1. ScInAl2N4 [P3m1], -3% biaxial strain in the (10-10) plane: CHGNet 0.3.0 (machine-learned potential) energy relative to the unstrained cell 14.16 meV/atom, mean in-plane stress, positive in tension -5.781 GPa
2. Co3NiSi4 [R3], +3% equibiaxial strain in (0001), other strain components zero: GFN1-xTB (tight binding) energy relative to the unstrained cell 22.55 meV/atom, mean in-plane stress, positive in tension 9.017 GPa
3. Al2NP [R3m], +1.5% biaxial strain in the (0001) plane: PBE energy relative to the unstrained cell 4.766 meV/atom, mean in-plane stress, positive in tension 3.285 GPa
4. ordered GaSe0.625S0.375 [P3m1], (0001) in-plane biaxial strain of +1%: SevenNet-0+D3(BJ) (machine-learned potential) energy relative to the unstrained cell 1.425 meV/atom, mean in-plane stress, positive in tension 0.940 GPa